Computed values

ZrGeO4 (space group I-4m2) by r²SCAN => lattice parameter along the a axis 3.824 Å, unit-cell parameter c 10.21 Å, ρ 5.068 g/cm^3, average nearest-neighbor distance ⟨dNN⟩ 1.927 Å, shortest O nearest-neighbour distance 1.879 Å, maximum distance from O to its first-shell neighbors 2.438 Å
Y2Hf2O5Se2 (space group I4/mmm), pressurized to 4 GPa by r²SCAN => cell volume per atom 16.6 Å^3/atom
Ce3ZrO8 (space group C2/m), +1.5% biaxial strain in the (100) plane by PBEsol => maximum distance from O to its first-shell neighbors 2.765 Å, strain perpendicular to the (100) plane -1.655 %
InGaAl2Sb4 (space group Pm) by PET-OMat-S (machine-learned potential) => bulk modulus K 44 GPa
PtNi3Al4 (space group Pm) by PBEsol => cell volume per atom 12.6 Å^3/atom
BiCu2PS2 (space group I4/mmm) by PBEsol => ρ 5.904 g/cm^3, average nearest-neighbor distance ⟨dNN⟩ 2.441 Å, lattice parameter along the a axis 3.872 Å, unit-cell parameter c 16.18 Å, average Bi-site bond length (6 nearest neighbors) 2.764 Å
Pb3C2Ge (space group Cmc2_1) by PBEsol => average DOS within approximately ±0.4 eV of the Fermi level 0.364 states/eV per atom
wurtzite AlN (space group P63mc) by HSE06 => calculated band gap 5.87 eV [measured: band gap 6.2 eV (2H, 300 K)]